DFT results

Calculations on substitutional Ba on the Ga site (Ba(Ga)) in GaSb with r2SCAN+rVV10 yield a Bader charge of the Ba atom in charge state +1 of 1.23 e, a Bader charge of the Ba atom in charge state 0 of 1.23 e and a Bader charge of the Ba atom in charge state -1 of 1.22 e.